First-principles data

* PbMg₃S₄ (No. 160), at p = 1 GPa: BLYP (remark: doubtful) hole effective mass (harmonic mean over directions) 2.305 m0